r2SCAN+rVV10 run on bare TiN(100), reaction [C5H7O2]* + Zr(NMe2)4 → NMe2* + [C5H7O2]Zr(NMe2)3* (Zr(NMe2)4 = tetrakis(dimethylamido)zirconium) at a full inhibitor layer of acetylacetone (enol) (bound by Hacac → C5H7O2* + ½ H2; 3.4 per nm²), less one molecule per cell,, 1.78 nm² cell finished: Bader charge of the reacting Ti atom at the transition state = 2.00 e, Bader charge of the reacting O atom at the transition state = -1.27 e, Bader charge of the reacting Zr atom at the transition state = 2.45 e, Bader charge of the reacting N atom at the transition state = -1.19 e